We ran LDA on Co2GaGe (No. 225) and found that its magnetic moment is 0.28 Bohr magnetons per atom.